Task: estimate the PBEsol result for Lu1 O8 Ta2 Y1 (#5).
Answer: formation enthalpy -3.3 eV per atom

Q: What does r2SCAN give for Cu2 Hf3 Ru1 (#123)?
A: The average DOS within approximately ±0.4 eV of the Fermi level is 0.771 states/eV per atom.

Q: What does r2SCAN+SOC give for a (0001)-oriented Au2 Mg4 Pd1 surface (#166) (21.9 Å thick film)?
A: The average DOS within approximately ±0.2 eV of the Fermi level is 0.329 states/eV per atom.

Task: estimate the r2SCAN result for a neutral Ba vacancy in Ba2CaTaO6 (C2/m) (30-atom cell).
Answer: average DOS within approximately ±0.4 eV of the Fermi level 0.920 states/eV per atom

Task: estimate the HSE03 result for a (11-20)-oriented Al6 Cu1 Pt3 surface (#156) (4.2 Å thick film) (remark: doubtful: it includes the strain energy of another functional's geometry).
Answer: γ<sub>surf</sub> 1.5 J/m2

Task: estimate the PBEsol result for Co1 Cu2 Ni4 (#12).
Answer: average DOS within approximately ±0.4 eV of the Fermi level 1.198 states/eV per atom, electron spin polarization in an energy window around E<sub>F</sub> -56.79 %, largest local spin magnetic moment μ<sub>spin</sub> 1.710 Bohr magnetons and energy relative to the composition-weighted average of Co<sub>5</sub>Cu<sub>2</sub> and Ni<sub>5</sub>Cu<sub>2</sub> in their C2/m forms -4.180 meV atom⁻¹

Task: estimate the rev-vdW-DF2 result for a Sn substitutional on vanadium in 1T-VSe<sub>2</sub> (1 of 9 replaced) (remark: not the ground state; doubtful).
Answer: average DOS within approximately ±0.4 eV of the Fermi level 0.663 states/eV per atom

Q: What does r2SCAN+SOC give for a (11-20)-oriented Al1 Ba2 Pd6 Sb1 surface (#166) (10.3 Å thick film) (remark: doubtful: the cell's symmetry or starting geometry may have kept it from a lower structure)?
A: The average DOS within approximately ±0.2 eV of the Fermi level is 0.473 states/eV per atom.